When ScNbMo₂ (P2/m, monoclinic) is calculated with vdW-DF-cx, the electronic DOS in a window of about ±0.2 eV centered on the Fermi energy is 0.998 states/eV per atom and the Fermi velocity averaged over the Fermi surface is 4.033 10⁵ m/s. When Fe₂PtNi (Pmmm, orthorhombic) is calculated with DFT-LDA, the electronic DOS in a window of about ±0.2 eV centered on the Fermi energy is 0.756 states/eV per atom, the Fermi velocity averaged over the Fermi surface is 3.404 10⁵ m/s, the spin polarization near EF is -22.51 % and the maximum local spin moment is 2.569 μB. We ran DFT (PBEsol) on EuCo2Al9 (P6/mmm) (at 5 GPa) and found that its magnetic moment is 0.6 μ_B/atom. We ran r2SCAN meta-GGA on Fe₃Ag₃Ga₂ (Pmmm, orthorhombic) ([010], [001] shear strain component = +3.38%) and found that its magnetic moment is 1.0 μ_B/atom.